DFT results

Calculations on the dissociation of adsorbed SiH2F2 into adsorbed SiHF2 and adsorbed H on the Si-terminated (021) surface of C49-TiSi2 (indexed with a < c < b) with rev-vdW-DF2 (remark: this method missed its lab check) yield an activation energy (Ea) relative to the adsorbed reactant state of 0.08 eV and a transition-state energy referenced to the vapor-phase reactant of -0.14 eV. With ωB97M-V//ωB97X-D3(BJ), we obtain for the gas-phase fragmentation [GaH(NH3)]⁺ → [GaH]⁺ + NH3 (remark: not checked against measurements) an energy change on dissociation at 0 K of 1.80 eV. With r²SCAN+rVV10, we obtain for HfO2 in the polar orthorhombic Pca2_1 phase (epitaxially strained to the (011) plane of the polar phase at +3% biaxial strain, in its own lowest-energy orientation) an effective coordination number of Hf of 6.5, an average length of bonds to Hf of 2.141 Å, an effective coordination number of O of 3.3 and an average length of bonds to O of 2.142 Å. With ωB97M(2)//PBE0-D3(BJ), we obtain for the gas-phase reaction GeMe2 → GeMe + Me (remark: a structure keeps a stray imaginary mode) a bond dissociation enthalpy at 298 K of 271.7 kJ mol⁻¹. With DFT-r2SCAN, we obtain for clean, flat Al-terminated P6322-Al5W(10-10) surface (primitive 2D unit cell of the surface) a relaxation of the surface layer spacing d12 (positive if it expands) of -5.9 %. With harmonic transition-state theory on RPBE//rev-vdW-DF2, we obtain for the reaction CH3CH* → CH3C* + H* on Al/Ni-terminated NiAl(110) a log10 kf(200 °C) in s⁻¹ of 10.3, a log10 kf(300 °C) in s⁻¹ of 10.9, a log10 kf(400 °C) in s⁻¹ of 11.3 and a log10 kb (s⁻¹ per site, unit coverages) at 300 °C of 6.9. Calculations on substitutional P on an In site near the Al2O3/InP(001) interface with In-terminated InP (0.9 Å into the InP from interface 1, the upper cation-terminated (001) face of InP against Al2O3, at a site bonded to 3 O + 2 P) with DFT-HSE06 (remark: one site in one model; one charge is only metastable; a charge may be bound only by the small cell; this method missed its lab check; includes rebonding) yield a vertical charge transition level above the InP VBM (charge -1 → -2) of 2.07 eV, an E(q = -2, geometry of q = -1) − E(q = -2, relaxed geometry) of 0.56 eV, a vertical charge transition level above the InP VBM (charge -2 → -1) of 0.63 eV, an E(q = -1, geometry of q = -2) − E(q = -1, relaxed geometry) of 0.88 eV and an offset ΔQ of the potential energy minima in the configuration coordinate diagram, -1/-2 of 10.8 amu^½ Å. Calculations on the aqueous cleavage of the Si-H bond of Si(OSiH3)3-H (a cluster model of silicon's native oxide) by F⁻ with NH4⁺ (3 additional explicit water molecules, 1 M preassociated etchant, associative pathway) with ωB97M-V/SMD//B3LYP-D4 (remark: this method missed its lab check; B3LYP-D4 and ωB97M-V disagree, so the saddle may be misplaced) yield a Gibbs free energy of activation ΔG‡ at 25 °C for the greatest climb from the reactants or any previously reached minimum of 77.5 kJ mol⁻¹ and a common logarithm of the transition-state theory (TST) rate per bond per second with 1 molar pre-associated etchant at 25 °C of -0.8. Calculations on an O atom (bonded to 2 In and 1 Ga; 3.37 Å from the defect) at interstitial H (charge +1; as a hydroxyl; nearest metals Ga at 2.3 Å, Ga at 2.3 Å, Ga at 2.5 Å, Ga at 2.9 Å and In at 3.2 Å) in amorphous In-Ga oxide (In:Ga = 1:1) with LAK on r²SCAN geometries (remark: such values missed their lab check; a learned potential made the glass; the sign means little, as η is near 1) yield a ¹⁷O QCC (C_Q) of 4.53 MHz. Calculations on the gas-phase reaction W(NtBu)2(NEt2)2 → W(NtBu)2(NEt2) + NEt2 with r²SCAN-D4//PBE0-D3(BJ) (remark: not checked against measurements) yield a bond dissociation enthalpy at 298 K of 335.6 kJ mol⁻¹. Calculations on the formation of dmap* and SiI2* from SiI2OCH(CH2N(CH3)2)(CH3)* on the NiSi(111) surface terminated by Ni and Si (dmap: 1-dimethylamino-2-propoxide) with optB88-vdW//rev-vdW-DF2 (remark: the same calculation in rev-vdW-DF2 missed its lab check) yield an activation energy (Ea) relative to the adsorbed reactant state of 0.57 eV. Calculations on the gas-phase abstraction Rh(acac)3 + OH → Rh(CH3C(O)CHC(CH2)O)(acac)2 + H2O (acac: acetylacetonate) with PW6B95-D3(BJ)//ωB97X-D3(BJ) (remark: the same calculation in ωB97M-V missed its lab check on transition metals' reaction enthalpies) yield a reaction enthalpy ΔHr (298 K) of -97.3 kJ mol⁻¹.